Simulation summary

Q: What does DFT-LDA give for rhombohedral InAlS$_{3}$ (R-3, no. 148)?
A: The hole mass (harmonic mean over directions) is 0.700 m_e.

Task: estimate the AM05 result for monoclinic CsRbH$_{4}$P$_{2}$O$_{8}$ (Pm, no. 6) (remark: doubtful).
Answer: hole mass (harmonic mean over directions) 4.787 m_e

Q: What does DFT (PBEsol) give for monoclinic Ag$_{2}$Mg$_{4}$Ga$_{2}$Se$_{7}$S (Pm, no. 6)?
A: The hole mass (harmonic mean over directions) is 0.472 m_e and the energy of mixing from AgMg2GaS4 and AgMg2GaSe4 in the Pmn21 structure is 0.478 meV/atom.

Task: estimate the DFT (PBE) result for Zr3TiO8 (I-42m).
Answer: hole mass (harmonic mean over directions) 1.633 m_e

Q: What does r2SCAN+D4 give for MgZnF4 (I41md) (remark: doubtful)?
A: The hole mass (harmonic mean over directions) is 2.938 m_e.

Task: estimate the PBE+D3(BJ) result for a sheet of InGaS2 (P-3m1) (1 layer).
Answer: hole mass (harmonic mean over directions) 3.614 m_e

Task: estimate the PBE+D3(BJ) result for an isolated sheet of monoclinic HfSn$_{4}$S$_{10}$ (C2/m, no. 12) (2-layer stack) (remark: doubtful: the k-mesh, or the interpolation on it, may be too coarse).
Answer: hole mass (harmonic mean over directions) 2.114 m_e

Task: estimate the r2SCAN meta-GGA result for Sc2AlGaSiO8 (Cm) (remark: doubtful).
Answer: hole mass (harmonic mean over directions) 2.297 m_e

Q: What does DFT (PBEsol) give for In3P2As (Cm) (remark: doubtful: the gap is so narrow that the bands may be inverted)?
A: The hole mass (harmonic mean over directions) is 0.075 m_e.

Q: What does PBEsol+U give for CdZnSnO4 (Imma) (remark: doubtful: the gap is so narrow that the bands may be inverted)?
A: The hole mass (harmonic mean over directions) is 1.488 m_e.

Q: What does r2SCAN+D3(BJ)-ATM give for monoclinic Cs$_{6}$InAs$_{3}$ (P2$_{1}$/m, no. 11) (remark: doubtful)?
A: The hole mass (harmonic mean over directions) is 1.795 m_e.

Q: What does DFT-LDA give for In3Al2P5 (Imm2)?
A: The hole mass (harmonic mean over directions) is 0.384 m_e.

Task: estimate the LDA+U result for rhombohedral SnPbZrTiO$_{6}$ (R3m, no. 160).
Answer: hole mass (harmonic mean over directions) 0.626 m_e

Q: What does DFT (PBE) give for rhombohedral MgGeSn$_{2}$O$_{6}$ (R3, no. 146)?
A: The hole mass (harmonic mean over directions) is 2.017 m_e, the shear modulus (Hill average) is 46.79 GPa, the Young's modulus (Hill average) is 124.4 GPa, the elastic constant C11 is 227.4 GPa, the elastic constant C12 is 130.0 GPa and the elastic constant C13 is 75.23 GPa.

Task: estimate the PBE+D3(BJ) result for Mg2Cd4ZnHgTe8 (Imm2).
Answer: hole mass (harmonic mean over directions) 0.150 m_e

Q: What does r2SCAN meta-GGA give for rhombohedral Mg$_{6}$Sb$_{3}$As (R-3m, no. 166)?
A: The hole mass (harmonic mean over directions) is 0.388 m_e.

Task: estimate the GLLB-SC result for monoclinic ordered CdTe₀.₂₅S₀.₂₅Se₀.₅ (Cm, monoclinic).
Answer: hole mass (harmonic mean over directions) 0.274 m_e

Q: What does DFT (PBEsol) give for tetragonal LiAg$_{2}$NbS$_{4}$ (P-42m, no. 111) (remark: doubtful)?
A: The hole mass (harmonic mean over directions) is 0.792 m_e.

Task: estimate the rVV10 result for monoclinic Sn$_{2}$Ge$_{2}$Se$_{2}$TeS (Pm, no. 6).
Answer: hole mass (harmonic mean over directions) 0.294 m_e, shear modulus (Hill average) 15.34 GPa, Young's modulus (Hill average) 38.82 GPa, highest zone-centre vibration of the computed cell 271.5 cm⁻¹, energy of mixing from SnGeSeTe and SnGeSeS in the Pm structure 23.75 meV/atom and Poisson's ratio (Hill average) 0.265

Task: estimate the DFT (PBE) result for monoclinic InZnSiN$_{3}$ (Cc, no. 9).
Answer: hole mass (harmonic mean over directions) 0.817 m_e

Task: estimate the DFT-LDA result for orthorhombic Pb$_{3}$S$_{2}$Se (Immm, no. 71) (remark: doubtful: the gap is so narrow that the bands may be inverted).
Answer: hole mass (harmonic mean over directions) 0.091 m_e

Task: estimate the DFT-LDA result for an isolated sheet of beta-InSe (2-layer stack).
Answer: hole mass (harmonic mean over directions) 2.285 m_e

Task: estimate the DFT (PBEsol) result for Mg3ZnSe4 (R-3m).
Answer: hole mass (harmonic mean over directions) 0.552 m_e, shear modulus (Hill average) 41.06 GPa, Young's modulus (Hill average) 102.8 GPa, elastic constant C11 124.2 GPa and elastic constant C12 43.50 GPa

Q: What does r2SCAN meta-GGA give for tetragonal Li$_{4}$Cu$_{3}$AgS$_{4}$ (I-42m, no. 121)?
A: The hole mass (harmonic mean over directions) is 0.403 m_e, the highest zone-centre vibration of the computed cell is 444.7 cm⁻¹ and the energy of mixing from LiCuS and LiAgS in the P42/mmc structure is 4.68 meV/atom.